DFT results

According to DD-r2SCAN + one-dimensional multiphonon theory with HSE06 coupling, the (Be_{Si} + Mg_{Si}) complex in 4H-SiC in P63mc (Si(h)–Si(h) pair, M = 1 μB (q = -1), M = 0 μB (q = -2), metastable at q = -2) (remark: the spin is unsure; from an extrapolated curve; other routes probably dominate; such values missed their lab check badly, and real capture can be far faster) has a direct non-radiative multiphonon capture cross-section for holes at 300 K, defect initially in charge state -2 of 1.4e-16 cm². At the r2SCAN + one-dimensional multiphonon theory with HSE06 coupling level, Li on Ga's site next to Zn on Ga's site in wurtzite GaN in P63mc (net spin 1 μB at charge 0 and 2 μB at charge -1, in a metastable form at charge -1) (remark: the spin is unsure; other routes probably dominate; such values missed their lab check badly, and real capture can be far faster) shows a direct non-radiative multiphonon capture cross-section for holes at 300 K, defect initially in charge state -1 of 5.3e-20 cm². According to HISS + one-dimensional multiphonon theory with HSE06 coupling, the (Hf_{Ga} + Vac_{Ga}) complex in monoclinic Ga2O3 (on Ga bonded to 4 O at 1.84 Å on average and Ga bonded to 4 O at 1.84 Å on average, magnetization 2 μB per cell at charge 0 and 1 μB per cell at charge -1) (remark: it has rearranged away from the named sites; one charge is never the lowest (negative U); from an extrapolated curve; such values missed their lab check badly, and real capture can be far faster) has a direct nonradiative multiphonon electron capture cross section at T = 300 K, initial charge state 0 of 1e-19 cm².